- C12H17IO3 (P21, no. 4): HSE06 computed energy band gap 4.59 eV
- Li2GeSeS2 (Cmc21, no. 36): r2SCAN + SOC magnitude of the valence-band spin splitting 0.00 meV, SOC-induced conduction-band spin splitting 18 meV
- Ca3YNi8 (R3m, no. 160): r2SCAN partial DOS of Ca 3d states at EF per eV and Ca atom 0.33, partial DOS of Y 4d states at EF per eV and Y atom 0.75, partial DOS of Ni 3d states at EF per eV and Ni atom 0.93
- BaMg11 (I41/amd): r2SCAN optical reflectivity R at 450 nm 82 %, optical reflectivity R at 550 nm 81 %, optical reflectivity R at 633 nm 81 %, optical reflectivity R at 650 nm 81 %
- Pd5Au2Al (I4/mmm, no. 139): r2SCAN stiffness coefficient c11 202 GPa, stiffness coefficient c12 156 GPa, stiffness coefficient c13 165 GPa, stiffness coefficient c33 202 GPa, stiffness coefficient c44 77.5 GPa, stiffness coefficient c66 52.4 GPa
- Pr3IrO7 (Cmcm): r2SCAN electron effective mass along the c axis 1.5 mₑ, electron effective mass along a 7.3 mₑ, effective electron mass in the b direction 15 mₑ
- Ti3VRh2 (Cmmm, no. 65): r2SCAN ΔEf -0.62 eV per atom
- LaAuZn (P-6m2, no. 187): r2SCAN partial DOS of La 5d states at EF per eV and La atom 1.33, partial DOS of La 4f states at EF per eV and La atom 0.18, partial DOS of Au 5d states at EF per eV and Au atom 0.058, partial DOS of Zn 3d states at EF per eV and Zn atom 0.007
- Ag2Ti4O9 (C2/m): r2SCAN shifted to the HSE06 gap E_onset (direct absorption, α = 1/μm) 3.21 eV, computed absorption onset energy minus bandgap 0.04 eV, E_onset (direct absorption, α = 10/μm) 4.08 eV, direct optical absorption coefficient α at λ = 589 nm 0.00 per μm, maximum theoretical PV efficiency for a 0.5-micrometer-thick absorber (direct absorption only) 2.0 %
- TaPt6Al (P4/mmm): r2SCAN Fermi-level DOS including spin-orbit effects 0.16 per eV per atom, binding energy per atom relative to free atoms (SOC included) 5.99 eV per atom
- Ni4ZnSb (C2/m, no. 12): r2SCAN interband part of Im ε(ω) at a photon energy of 0.5 eV 73, interband part of Im ε(ω) at a photon energy of 0.75 eV 38, interband part of Im ε(ω) at a photon energy of 1 eV 26, interband part of Im ε(ω) at a photon energy of 1.25 eV 21, interband part of Im ε(ω) at a photon energy of 1.5 eV 17, interband part of Im ε(ω) at a photon energy of 2 eV 12
- Ba2Ga2Al (C2/m, no. 12): r2SCAN real part of the dielectric constant at a wavelength of 633 nm 5.3, optical dielectric constant (imaginary part, 633 nm) 22
- barium pyroborate (P21/c, no. 14): r2SCAN shifted to the HSE06 gap n (E ∥ b, λ = 589 nm) 1.66, refractive index at 589 nm in a direction 24° from the a axis 1.69, principal index of refraction at λ = 589 nm with vibration direction 39° from c 1.70
- SrAuScSe3 (P21/m, no. 11): r2SCAN V/N 24.2 Å^3/atom
- La3Au3Si2 (Cmcm, no. 63): r2SCAN computed band gap including spin-orbit coupling 0.00 eV
- CsBiO3 (R-3): HSE06 computed minimum vertical gap between the valence and conduction bands 2.55 eV, computed band gap including spin-orbit coupling 2.44 eV, computed spin-orbit-corrected direct band-gap energy 2.57 eV